compound & space group & system & functional & result \\
\hline
Zr3V2CN4 & P3m1 & - & HLE17 & magnetic moment per atom 0.07 μB/atom \\
Ca$_2$BaCs$_2$Se$_4$ & C2/m & - & DFT (r2SCAN) & formation energy per atom -1.88 eV/atom \\
Mg3Y & Pm-3m & - & DFT (r2SCAN) & lowest zone-center optical phonon frequency (negative if imaginary) 160.7 1/cm \\
W$_2$Mo & Cmme & same cell size and shape as TaW$_2$ & DFT-PBEsol & electron-phonon coupling constant λ 0.350; electronic mean free path ℓ at 300 K 12.91 nm \\